r2SCAN+rVV10 run on gallium-germanium-selenium glass (28 at.% Ga, 28 at.% Ge and 44 at.% Se) (remark: a learned potential made the glass) finished: density = 4.859 g/cm³, Young's modulus = 45.4 GPa, mean coordination = 3.39, mean bond length = 2.474 Å, formation energy = -0.313 eV/atom
r2SCAN+rVV10 run on amorphous Hf71Si17Al12 oxide (remark: a learned potential made the glass) finished: density = 7.520 g/cm³, Young's modulus = 134 GPa, mean coordination of the cations = 5.69, mean bond length = 2.015 Å, formation energy = -3.51 eV/atom
r2SCAN+rVV10 run on Al₁₇Hf₁₀.₅Si₈.₇O₆₃.₈ glass (remark: a learned potential made the glass) finished: density = 4.985 g/cm³, Young's modulus = 132 GPa, mean coordination of the cations = 4.95, mean bond length = 1.884 Å, formation energy = -3.28 eV/atom
r2SCAN with HSE06's shift run on Bi₂₀.₇Ta₆.₈Ti₁.₈Te₆.₄O₆₄.₃ glass (remark: a learned potential made the glass) finished: calculated Tauc gap = 3.71 eV, refractive index at 633 nm = 2.317
r2SCAN+D3 run on arsenic-antimony-tellurium-selenium glass (13 at.% As, 18 at.% Sb, 56.6 at.% Te and 12.4 at.% Se) (remark: a learned potential made the glass) finished: formation energy = 0.0307 eV/atom
r2SCAN+rVV10 run on Zn₁₉Sn₁₅.₅Zr₅.₂O₆₀.₃ glass (remark: a learned potential made the glass) finished: density = 6.100 g/cm³, Young's modulus = 121 GPa, mean coordination of the cations = 5.27, mean bond length = 2.052 Å, formation energy = -1.98 eV/atom
r2SCAN+rVV10 run on amorphous Ti56Ta34Zr10 oxide (remark: a learned potential made the glass) finished: density = 5.644 g/cm³, Young's modulus = 109 GPa, mean coordination of the cations = 5.72, mean bond length = 1.966 Å, formation energy = -3.22 eV/atom
r²SCAN run on glassy aluminum-molybdenum-tungsten-boron (23 at.% Al, 22 at.% Mo, 22 at.% W and 33 at.% B) (remark: a learned potential made the glass) finished: density = 9.394 g/cm³, mean coordination = 11.3, mean bond length = 2.587 Å, formation energy = -0.00349 eV/atom
r2SCAN with HSE06's shift run on amorphous hafnium lanthanum oxynitride (Hf₀.₉₁La₀.₀₉O₁.₀₁₉N₀.₆₂₄) (remark: a learned potential made the glass) finished: calculated Tauc gap = 3.61 eV, refractive index at 633 nm = 2.386
r²SCAN run on SiCN:H glass (38 at.% Si, 11 at.% C, 27 at.% N and 24 at.% H, 2.202 g/cc) (remark: a learned potential made the glass) finished: static dielectric constant = 6.75
r2SCAN+rVV10 run on germanium-arsenic-selenium-sulfur glass (37 at.% Ge, 20 at.% As, 19 at.% Se and 24 at.% S) (remark: a learned potential made the glass) finished: density = 4.165 g/cm³, Young's modulus = 31.1 GPa, mean coordination = 2.92, mean bond length = 2.395 Å, formation energy = -0.112 eV/atom
r2SCAN+rVV10 run on amorphous In74Si15Sn11 oxide (remark: a learned potential made the glass) finished: density = 6.301 g/cm³, Young's modulus = 103 GPa, mean coordination of the cations = 5.42, mean bond length = 2.093 Å, formation energy = -1.98 eV/atom
r²SCAN run on germanium-tellurium-selenium glass (5 at.% Ge, 20 at.% Te and 75 at.% Se) (remark: a learned potential made the glass) finished: static dielectric constant = 13.9
r2SCAN with HSE06's shift run on amorphous Hf41Y38Al21 oxide (remark: a learned potential made the glass) finished: calculated Tauc gap = 5.62 eV, refractive index at 633 nm = 1.982
r2SCAN with HSE06's shift run on Al₁₅.₁Si₁₁.₃Y₁₁.₃O₆₂.₃ glass (remark: a learned potential made the glass) finished: calculated Tauc gap = 6.10 eV, refractive index at 633 nm = 1.712
r2SCAN+rVV10 run on Y₁₈.₉Ta₉.₆Hf₅Sr₂.₁O₆₄.₄ glass (remark: a learned potential made the glass) finished: density = 6.727 g/cm³, Young's modulus = 105 GPa, mean coordination of the cations = 6.36, mean bond length = 2.210 Å, formation energy = -3.60 eV/atom
r2SCAN+rVV10 run on amorphous Ta51Si49 oxide (remark: a learned potential made the glass) finished: density = 4.941 g/cm³, Young's modulus = 72.5 GPa, mean coordination of the cations = 4.66, mean bond length = 1.801 Å, formation energy = -2.98 eV/atom
r²SCAN run on Al₂₀.₄Si₁₂.₂Li₈.₂O₅₉.₂ glass (remark: a learned potential made the glass) finished: static dielectric constant = 6.75
r²SCAN run on germanium-arsenic-selenium glass (27 at.% Ge, 30 at.% As and 43 at.% Se) (remark: a learned potential made the glass) finished: static dielectric constant = 12.0
r2SCAN+rVV10 run on amorphous In31Sn31Ge25Si13 oxide (remark: a learned potential made the glass) finished: density = 5.638 g/cm³, Young's modulus = 98.2 GPa, mean coordination of the cations = 5.25, mean bond length = 1.997 Å, formation energy = -1.90 eV/atom
r2SCAN+rVV10 run on amorphous La49Hf23Zr16Sc12 oxide (remark: a learned potential made the glass) finished: density = 6.541 g/cm³, Young's modulus = 104 GPa, mean coordination of the cations = 6.42, mean bond length = 2.303 Å, formation energy = -3.74 eV/atom
r2SCAN+rVV10 run on amorphous Si65La35 oxide (remark: a learned potential made the glass) finished: density = 3.983 g/cm³, Young's modulus = 73.7 GPa, mean coordination of the cations = 5.07, mean bond length = 2.056 Å, formation energy = -3.28 eV/atom
r2SCAN with HSE06's shift run on silver-tellurium-sulfur glass (13 at.% Ag, 60 at.% Te and 27 at.% S) (remark: a learned potential made the glass) finished: refractive index at 1550 nm = 4.621
r2SCAN with HSE06's shift run on tin-germanium-antimony-selenium glass (13 at.% Sn, 18 at.% Ge, 6 at.% Sb and 63 at.% Se) (remark: a learned potential made the glass; this method failed a lab check: Tauc gap, between like materials) finished: calculated Tauc gap = 1.29 eV
r2SCAN+D3 run on germanium-arsenic-antimony-tellurium-selenium glass (8 at.% Ge, 27 at.% As, 16 at.% Sb, 40.2 at.% Te and 8.8 at.% Se) (remark: a learned potential made the glass) finished: formation energy = 0.0314 eV/atom
r2SCAN+rVV10 run on Sn₂₇.₆Si₃.₄Zn₃.₄O₆₅.₅ glass (remark: a learned potential made the glass) finished: density = 6.105 g/cm³, Young's modulus = 119 GPa, mean coordination of the cations = 5.56, mean bond length = 2.033 Å, formation energy = -1.84 eV/atom
r2SCAN+rVV10 run on amorphous Ge49Sb6Se27Te18 (remark: a learned potential made the glass) finished: density = 5.162 g/cm³, Young's modulus = 32.6 GPa, mean coordination = 3.06, mean bond length = 2.565 Å, formation energy = -0.0252 eV/atom
r2SCAN with HSE06's shift run on amorphous Sn57Ga27Zn16 oxide (remark: a learned potential made the glass) finished: refractive index at 633 nm = 2.027
r²SCAN run on Si:H glass (55 at.% Si and 45 at.% H, 2.145 g/cc) (remark: a learned potential made the glass) finished: static dielectric constant = 12.0
r²SCAN run on glassy cobalt-nickel-hafnium-tantalum (49 at.% Co, 27 at.% Ni, 16 at.% Hf and 8 at.% Ta) (remark: a learned potential made the glass) finished: density = 11.31 g/cm³, mean coordination = 12.2, mean bond length = 2.622 Å, formation energy = -0.101 eV/atom
r2SCAN+rVV10 run on Ta₁₂.₈Hf₉Al₅.₁Zr₅.₁O₆₇.₉ glass (remark: a learned potential made the glass) finished: density = 7.349 g/cm³, Young's modulus = 126 GPa, mean coordination of the cations = 5.87, mean bond length = 2.023 Å, formation energy = -3.33 eV/atom
r²SCAN run on gallium-arsenic-tellurium glass (19 at.% Ga, 29 at.% As and 52 at.% Te) (remark: a learned potential made the glass) finished: static dielectric constant = 20.6